Within rev-vdW-DF2, the fragmentation of adsorbed SiCl4 into adsorbed SiCl3 and one chlorine adatom on the Si-terminated (112) face of tetragonal WSi2 with silicon predeposited at an areal density of 14.5 atoms/nm² (slab cell with a surface area of 1.24 nm²) (remark: the search may have missed a lower arrangement of the layer; the saddle is mainly another motion than the bond's breaking) is found to have a breaking Si-Cl bond distance at the TS of 2.13 Å, an absolute value of the transition-state imaginary frequency, frozen slab of 77 cm^-1, a Q_ads^TS (Bader, net) of -0.24 e and a ZPVE correction to the forward barrier height of -0.02 eV.
A Pd atom occupying a Zn lattice site (Pd_Zn) in orthorhombic magnesium zinc oxide MgZnO2 (space group Pmc21) (chemically ordered alloy) was studied in r²SCAN (remark: the spin is unsure), where its on-site magnetic moment of Pd in the 0 charge state, integrated over the PAW sphere equals 1.28 μB and its on-site magnetic moment of Pd in the -1 charge state, integrated over the PAW sphere equals 0.70 μB.
A surface O atom (bonded to H and 3 Zn; donating an H bond to Br; 1.8 Å below the adsorbate-free surface's top heavy atom) beside reacted HBr (split into Br (on Zn) and H (on O)) on ZnO(10-10) (wurtzite), fluorinated, 11.9 F per square nanometre (adsorbed at a surface density of 0.75 × 10¹⁴ per cm²) was studied in r2SCAN ΔSCF on r2SCAN+rVV10 geometries (remark: its lab check passed, but had no case like this; the surface is metastable, as it has a lower form; other products may be lower), where its E_B(O 1s) (adsorbate-free surface E_vac = 0, calibrated to one experimental line) equals 538.82 eV, its ΔBE(O 1s) vs. the substrate peak equals 1.65 eV, its initial-state term of ΔE_B(O 1s) relative to the substrate line equals 0.64 eV and its O 1s XPS shift due to final-state effects, measured from the substrate's own peak equals 1.01 eV.
an isolated Ag adatom at the A-type step (square microfacet) of Au(111) was studied in transition-state theory on PBEsol with r2SCAN+rVV10's prefactor (remark: the same calculation in r2SCAN+rVV10 missed its lab check on barriers; only a scale, as the barrier is under 3 kT), where its on-terrace surface-diffusion hopping rate per path at 250 °C equals 1.1e+11 s⁻¹ and its on-terrace surface-diffusion hopping rate per path at 400 °C equals 1.9e+11 s⁻¹.
α-quartz SiO2(10-10) with 7.6 vicinal silanols per nm², after adsorbing 4.6 HCl per nm² (1.31 nm² slab cell) was studied in r2SCAN+rVV10 (remark: from a provisional projection), where its average ICOHP of the H-Cl bonds for added H coordinated to 1 Cl equals -7.45 eV and its mean ICOBI per H–Cl bond, added H with 1 Cl neighbours equals 0.81.
Within HSE06, the Ge-Be pair (Ge_Al–Be_Al) in aluminum nitride AlN (charge -1, spin 1/2, about Cs symmetry, nucleus: Al with 4 N at 1.86 to 1.90 Å, 3.16 Å from the atom with the most spin, mean of 2 alike) (remark: this charge is never the stable one; rough, as it's sensitive to the k-mesh; the isotropic part lacks core polarization) is found to have a principal ²⁷Al hyperfine coupling of smallest magnitude of 11.8 MHz, an intermediate-magnitude principal component of A(²⁷Al) of 12.3 MHz and a largest-magnitude principal value of the ²⁷Al hyperfine tensor of 16.4 MHz.
Within one-shot HSE06 on r2SCAN+rVV10 orbitals and geometries, a free-standing (111) slab of nonpolar orthorhombic (Pbcn) HfO2 with 5 cation layers (planes indexed using lattice constants 4.9, 5.7, 5.2 Å, surface oxygen replaced by NH, 2 on each face of the 48 Å² cell) (remark: not checked against measurements; the bare film is only metastable; it may have no barrier to the lower form; only metastable) is found to have a reaction energy ΔE per replacement of O with NH on the pristine film, consuming NH3 and releasing H2O (negative if favourable) of 1.091 eV.
Within r²SCAN, the H-Ge pair (H_i–Ge_Y) in cubic Y2O3 (space group Ia-3) (charge 0, C1 symmetry, atom: the defect's H, with 1 O and 2 Y as neighbours) is found to have an Einstein wavenumber ν̃_E in the stiffest direction with the remaining atoms held fixed of 2860 cm^-1, an Einstein wavenumber along the intermediate principal axis (all other atoms fixed) of 880 cm^-1 and an Einstein-oscillator wavenumber ν̃_E for one atom vibrating along its axis of smallest force constant in an otherwise rigid lattice of 722 cm^-1.
Cu(cyclo[CH2CH2CHCHCH2CHCHCH])(hfac) adsorbed on Al/Cu-terminated η2-CuAl(001) (axes b < c < a) (hfac: hexafluoroacetylacetonate) was studied in rev-vdW-DF2 (remark: close to its periodic image, so may depend on the cell's size), where its d_min(Cu_ads-Cu_surf) equals 2.43 Å, its closest Cu(ads)–Al(surf) contact equals 2.50 Å, its closest C(ads)–Al(surf) contact equals 2.12 Å, its closest O(ads)–Al(surf) contact equals 1.77 Å, its maximum C–C bond distance in the adsorbate equals 1.54 Å and its Cu-C bond length of the adsorbed species equals 2.20 Å.
Within r2SCAN on HSE06 geometries, the Ga-F pair (Ga_Hf–F_O) in hafnium zirconium oxide HfZrO4 (space group Pc) (polar orthorhombic phase, Hf and Zr in alternate (001) planes, charge +1, spin 1/2, on the O site with 2 Hf and 1 Zr at a mean 2.11 Å, about C1 symmetry, nucleus: Zr with 7 O at 2.02 to 2.37 Å, 2.37 Å from the atom with the most spin) (remark: a lower, rearranged state exists; the isotropic part lacks core polarization; in a test radical the isotropic part was over 25% off the all-electron value) is found to have an axial hyperfine parameter b of ⁹¹Zr (defined by A∥ = a + 2b) of 0.40 MHz.
the gas-phase oxidative addition NbHCp2 + H2O → NbH2Cp2(OH) was studied in ωB97M-V on a saddle from the learned potential OrbMol-v2 (remark: not checked against measurements; DFT didn't confirm this saddle), where its relative electronic energy of the TS, triplet path, referenced to infinitely separated reactants equals 247.5 kJ/mol.
An In atom (bonded to 6 O at 2.07 to 2.30 Å) in amorphous InGaZnO4 (cooled at 3 K/ps) (defect-free, quenched sample 6) was studied in LAK on r2SCAN geometries (remark: such values missed their lab check, which had only other elements; a learned potential made the glass), where its ¹¹⁵In NMR quadrupolar coupling parameter C_Q equals 234 MHz.